{"compound": "α-quartz silicon dioxide", "space_group": "P3_221", "system": "B substituting for Si neighboring S substituting for O, charge +2, C1 symmetry, local vibrational mode: the highest of 2", "method": "HSE06 at r2SCAN's lattice", "remark": "its lab check passed, but had no case like this", "ω_harm [cm-1]": 1500}